- ScGeBO₅ (space group No. 15): r2SCAN+rVV10 magnetic moment 0.00 μB/atom
- NbNi₂O₅ (space group No. 60): HSE (remark: the magnetic order is undecided) magnetic moment 0.00 μB/atom
- V₂B₂O₅ (space group No. 14): r2SCAN+U magnetic moment 0.00 μB/atom
- CuTe₂Cl (space group No. 14): optB86b-vdW magnetic moment 0.00 μB/atom
- La2MgSnTe6 (space group P4/nmm): r2SCAN+rVV10 magnetic moment 0.00 μB/atom
- Ra₂SiO₄ (space group No. 198): r²SCAN magnetic moment 0.00 μB/atom
- OsRuHf₄Ba₄K₂O₁₈ (space group No. 10): r²SCAN magnetic moment 0.00 μB/atom
- Mg₂K₂TeO₆ (space group No. 12): r²SCAN magnetic moment 0.00 μB/atom